First-principles data

1. α-cristobalite SiO2(101) with 4.9 single silanols per nm², etch step (*O)3Hf(OH) + HF(g) + H2O(g) → (*O)3HfF + H2O(g) + H2O(g) (HF replacing OH, with H2O as the proton's relay; Hf in place of the reacting Si atom), 1.63 nm² cell: r2SCAN+rVV10 ΔE_ZPE (separated reactants → separated products) 0.02 eV
2. amorphous ternary oxide containing indium and gallium in a mole ratio of 1 to 1, In atom (bonded to 5 O; 2.97 Å from the defect) at interstitial H (charge +1; as a hydroxyl; nearest metals Ga at 2.4 Å, In at 2.6 Å, Ga at 2.9 Å, In at 3.0 Å and In at 3.2 Å): r2SCAN (remark: not checked against measurements; a learned potential made the glass; without the cell's charged background, about 0.2 eV higher per unit of positive charge; with the core hole its sign may differ) In 1s binding energy shift in the initial-state approximation, relative to the In mean in the pristine film 0.15 eV, initial-state indium 1s core-electron binding energy minus that of the same atom without the defect 0.17 eV
3. Si–O bond scission by H3PO4 in water for the SiH2(OSiH3)–OSiH3 cluster model of hydrogen silsesquioxane (HSQ), associative pathway, 3 additional explicit waters, etchant concentration 1 mol/L: PBE0-D3(BJ)/SMD//B3LYP-D4 (remark: this method missed its lab check; in ωB97M-V/SMD it lies below a neighboring minimum, so is no barrier from that side) G(TS3, Si-O breaking) − ΣG(isolated reactants) at 25 °C 54.5 kJ/mol
4. wurtzite zinc monoxide [P63mc], Li_{Zn} defect, charge state -1, free-carrier scattering neglected, defect concentration 1 × 10²⁰ cm⁻³: HSE06 (partly with r2SCAN force constants) + T-matrix and Boltzmann transport (remark: the same calculation in r2SCAN missed its lab check on dopants that give free carriers; the defect's scattering is probably a little low; the longest shear waves are probably too slow) mean phonon scattering rate at 0.5 THz due solely to defect-induced IFC changes 0.0057 ns⁻¹, mean phonon scattering rate at 1 THz due solely to defect-induced IFC changes 0.092 ns⁻¹
5. gaseous Sc(NH2)3, name: triamidoscandium: binary-encounter-Bethe (BEB) theory on Hartree-Fock orbitals with an ωB97M-V threshold (remark: not checked against measurements; Hartree-Fock's electronic state may differ from DFT's) total ionization cross section at an incident electron energy of 10 eV 0.148 Å², total ionization cross section at an incident electron energy of 12 eV 0.917 Å², total ionization cross section at an incident electron energy of 15 eV 2.24 Å², total ionization cross section at an incident electron energy of 20 eV 4.76 Å², total ionization cross section at an incident electron energy of 30 eV 8.12 Å², total ionization cross section at an incident electron energy of 50 eV 10.9 Å²
6. Er replacing a host Li atom at the 180° domain wall lying in the (11-20) plane of ferroelectric LiNbO3 (R3c), Y-wall, charge state +2, defect site (0.25, 0.25, 0.25) in rhombohedral coordinates of the non-polar reference structure, 82 Å² wall area per defect: LDA on r2SCAN+rVV10 geometries (remark: not checked against measurements) domain-wall motion barrier without the defect, for the same wall area 0.141 eV
7. am-InGaZnO4, In atom (bonded to 6 O at 2.07 to 2.35 Å), non-defective cell, melt-quench realization 7: LAK on r2SCAN geometries (remark: such values missed their lab check, which had only other elements; a learned potential made the glass) C_Q (e²qQ/h) of ¹¹⁵In -270 MHz
8. complexation of [ZrCl3(OH)(H2O)2] by Cl⁻ in water that consumes H⁺ and yields [ZrCl4(H2O)2] plus H2O: ωB97M-V/SMD//B3LYP-D4 with no outer waters and a literature proton hydration energy (remark: not checked against measurements, and ωB97M-V/SMD's mean absolute error on binding constants is 8.1 log units) log10 equilibrium constant (25 °C) 0.9, ΔG° of reaction at 25 °C -5.3 kJ/mol
9. transformation of Si(NH2)3(NHSiH3) plus H2O into SiH3(NH2) plus Si(OH)(NH2)3 under aqueous conditions, solutes in molecular (undissociated) form, 1 M in pure water, implicit solvation only: ωB97M-V/SMD//B3LYP-D4 (remark: checked against only a few measurements) ΔG_rxn at 25 °C -40.0 kJ/mol, reaction electronic energy -24.2 kJ/mol
10. CH3N(C)CH2CNCH3 adsorbate on Ni(111): optB88-vdW//rev-vdW-DF2 (remark: the same calculation in rev-vdW-DF2 missed its lab check) formation energy relative to CH4(g), NH3(g) and H2(g) 4.95 eV
11. gas-phase dissociative ionization e⁻ + AlBr3(py) → AlBr2(py)⁺ + Br + 2 e⁻, py: pyridine: B2GP-PLYP-D3(BJ)//ωB97X-D3(BJ) (remark: not checked against measurements) minimum energy thermochemically required for the reaction at 0 K 9.99 eV
12. amorphous In-Ga-Zn-O (In:Ga:Zn = 10:1:1), O atom (bonded to 3 In; 3.86 Å from the defect) at interstitial H (charge -1; as a hydroxyl; nearest metals In at 2.6 Å, Ga at 2.6 Å, Ga at 2.8 Å, In at 2.8 Å and In at 3.1 Å): r2SCAN (remark: such values missed their lab check; a learned potential made the glass; it may ionize in a larger cell; metals trap two of the electrons, and in HSE06 such forms are almost never as stable as charge +1; includes a lasting rearrangement of the glass) ¹⁷O quadrupolar coupling constant C_Q 4.33 MHz, η (EFG) 0.44
13. clean monoclinic HfO2(001) slab, C atom (bonded to 2 O and C, and to O of the surface) of intact adsorbed acetic acid, adsorbate coverage of 0.95 per nm²: PBEsol ΔSCF on r2SCAN+rVV10 geometries (remark: its lab check passed, but had no case like this; the surface is metastable, as it has a lower form; at best metastable, as a reacted form is lower; a bond of the surface opens) E_B(C 1s) (adsorbate-free surface E_vac = 0, calibrated to one experimental line) 295.09 eV
14. CHCHCHCHCHC adsorbate on Rh(111): rev-vdW-DF2 nearest surface Rh distance from adsorbate C 1.96 Å, maximum C-C bond length within the adsorbate 1.47 Å
15. CH on W(110), surface cell area 1.14 nm²: RPBE//rev-vdW-DF2 (remark: at best metastable in rev-vdW-DF2; lies above a mixture of thinner and denser layers in rev-vdW-DF2) E_f per adsorbate at 11.4 nm⁻² (average, referenced to CH4(g) and H2(g)) 1.07 eV
16. free-standing h-BN monolayer with one hexagonal ring removed and its 6 rim atoms each terminated with one H, plus one Zn adatom: HSE06+rVV10 on r2SCAN+rVV10 geometries (remark: the same calculation in r2SCAN+rVV10 missed its lab check) E_sheet + E_free atom − E_sheet+atom at the most stable site 0.15 eV, energy of the transition state for crossing the sheet, with the free atom as zero 1.52 eV, energy at the most stable site relative to an adatom on the pristine sheet -0.01 eV, energy relative to an adatom on the pristine sheet at the transition state for passing through 1.66 eV